Calculated properties

- hexagonal CaCuBi in P-62m, hexagonal: PBEsol lowest optical phonon at the zone centre (negative if imaginary) 43.60 cm⁻¹
- monoclinic Pd5AuIn6(001) surface in P2/m, monoclinic, 14.0 Å thick film: HSEsol calculated band gap 0.00 eV
- Pt12SnPb3 in Im-3m: PET-OMAD-S (machine-learned potential) volume 16.7 Å³ per atom
- delta′-Ti2N in I41/amd, F substituting for N, 1 in 10: r2SCAN substitution energy 1.09 eV
- monoclinic ordered In0.5Ga0.5P0.375As0.625 in Pm, monoclinic, Bi substitutional on As (Bi_{As}) (site 3 of 5), site fraction 1/10: SCAN+rVV10 (remark: doubtful: it includes the strain energy of another functional's geometry) substitution energy 1.14 eV
- FeNbF6 in Fm-3m, neutral Nb vacancy, 32-atom cell: r²SCAN+rVV10 density of states within about 0.4 eV of the Fermi level 0.238 states/eV per atom, spin polarisation near the Fermi level -98.26 %, net spin moment of the cell 17 μB
- hexagonal Zr9Mo4O3 in P6_3/mmc, hexagonal: LDA density of states within about 0.4 eV of the Fermi level 0.709 states/eV per atom
- NiCu, (001)-oriented film, ~8 Å thick ({10-11} of the parent hexagonal lattice), outermost Cu replaced by Pt: r2SCAN density of states within about 0.2 eV of the Fermi level 0.956 states/eV per atom, spin polarisation near the Fermi level -56.90 %, largest spin moment on one atom 0.766 μB
- Mo2Re2S5Te3 in Pm: LDA density of states within about 0.4 eV of the Fermi level 0.427 states/eV per atom
- ScAgTe2O8 in Cmmm, (010) surface, 3.6 Å film: HSE06 calculated smallest direct gap 1.347 eV
- orthorhombic Pd2B in Pnnm, orthorhombic: BEEF-vdW density of states within about 0.4 eV of the Fermi level 0.269 states/eV per atom
- orthorhombic Au2Al(100) surface in Pnma, orthorhombic, 13.6 Å thick film: r2SCAN work function 4.65 eV
- BaAuSbSe3 in P21/m: r2SCAN volume 28.0 Å³ per atom
- monoclinic LaY5N6 in C2/m, monoclinic, Sc substitutional on La (Sc_{La}), site fraction 1/4: PBEsol lattice constant a 5.996 Å, lattice constant b 10.39 Å, lattice constant c 5.997 Å, mean distance from the doped site to its 6 nearest neighbours 2.374 Å, change in volume per atom -1.865 %
- monoclinic PdNb2S6 in C2/m, monoclinic, Cl substitutional on S (Cl_{S}) (site 1 of 3), 16.7% Cl-doped: PBEsol+DMFT largest lasting moment of a d shell in the paramagnet 0.185 μB, largest instantaneous moment of a d shell 1.659 μB
- tetragonal Rh2NiPtGe2 in P-4m2, tetragonal: LDA density of states within about 0.4 eV of the Fermi level 0.444 states/eV per atom
- GaAlNSb in Cc: HSE06 energy of formation -0.30 eV per atom
- rhombohedral SrIrNiZn in R3m, rhombohedral, neutral Sr-site vacancy (V_{Sr}), supercell size: 32 atoms: r²SCAN+rVV10 density of states within about 0.4 eV of the Fermi level 0.639 states/eV per atom
- rhombohedral CsICl6(11-20) surface in R-3m, rhombohedral, 5.0 Å thick film: PBEsol ionization potential 7.28 eV
- Ti3Co2Al3 in P-62m, neutral Ti-on-Al antisite, 24-atom cell, from the pure elements: MACE-MPA-0 (machine-learned potential) defect formation energy 1.05 eV
- TiPdNi4 in F-43m, Fe substituting for Pd, 1 in 4: AM05 density of states within about 0.4 eV of the Fermi level 1.132 states/eV per atom, spin polarisation near the Fermi level -22.38 %, net spin moment of the cell 5.437 μB, largest spin moment on one atom 3.022 μB
- rhombohedral ordered LaAs0.5Sb0.5 in R-3m, rhombohedral, Se substitutional on As (Se_{As}), site fraction 1/7: PBEsol substitution energy -1.34 eV
- Cu2HgSnTe4 in I-42m, Pt substituting for Hg, 1 in 4: r2SCAN calculated gap between filled and empty levels 0.000 eV
- GaAlSe3, Ge substituting for Ga in a sheet, 1 in 6: r2SCAN net spin moment of the cell 1 μB, largest spin moment on one atom 0.210 μB